| Formula | Space group | Method | Result |
|---|---|---|---|
| HfNiP (hafnium nickel phosphide) | P6_3/mmc, No. 194 | r²SCAN | calculated band gap 0.00 eV |
| PbF3 | R-3 | r²SCAN | volume 13.8 Å³/atom |
| CsReC2 | Fd-3m | GGA-PBE | net magnetic moment 0.00 μB/atom |
| ZnNiMn2O6 (zinc nickel manganese oxide) | R3, No. 146 | GGA-PBE | volume 9.8 Å³/atom |